DFT results

compound  symmetry  case  theory  remark  result
La₂PTe  R3̄m  (101̄7)-oriented surface  r2SCAN  -  surface energy σ 0.77 J/m2
As₁₂NaRh₄  Im3̄  -  PBEsol  -  shear modulus of elasticity 71 GPa; E-modulus 180 GPa
stannite CuZn2GaSe4  I-42m  -  the study of doping limits (r2SCAN, against HSE06's band edges)  -  n-type doping limit (E_CBM − E_F) 0.54 eV; E_F − E_V at the p-type doping limit 0.26 eV
BaPdZn  P6₃/mmc  -  r2SCAN  -  net magnetization 0.00 μB/atom
InLaNi  P6̄2m  (202̄1)-oriented surface, spin-unpolarized  r2SCAN  -  surface energy σ 1.00 J/m2
CdCrO₄ (cadmium chromate)  I4₁/a  -  r2SCAN  -  calculated VBM–CBM gap 1.63 eV
La₂MgO₂Se₂  P4̄m2  -  HSE06  -  calculated VBM–CBM gap 3.66 eV
B₄MoSc  P6/mmm  -  r2SCAN  -  volume per atom 9.2 Å³ per atom
N₂SnTi₃  P6₃/mmc  -  r2SCAN  -  E_surf for the lowest-energy termination of the most easily formed face in the N-rich limit 1.36 J/m2; N-rich-limit work function ϕ of the energetically favoured termination of the easiest-to-form face 3.35 eV
AlCoV  Cmcm  (010)-oriented surface  r2SCAN  -  WF 4.82 eV
MgHgS2  I-42d  (102) surface  r2SCAN+rVV10  -  surface energy σ 0.57 J/m2
Cu₂In₂S₅Zn  Cm  -  r2SCAN  -  energy cost of the most favourable interchange of two atoms of different species 0.02 eV
AgCdInSe₃  Cm  (010)-oriented surface  the study of adsorption in HSE06 (starting from r2SCAN+rVV10's structures)  at this coverage  hydrogen adsorption energy calculated with the HSE06 hybrid functional 1.29 eV
DyRh₃Si₂  P6/mmm  -  r2SCAN  -  density ρ 9.23 g/cc; formation energy with respect to competing phases 52 meV per atom; total DOS at the Fermi energy 0.24 per eV per atom
Bi₂Zr  Pnnm  -  r2SCAN  -  formation energy from the elements -0.35 eV/atom
BiTe₃Tm  R3m  -  HSE06+D3  -  formation energy from the elements -0.92 eV/atom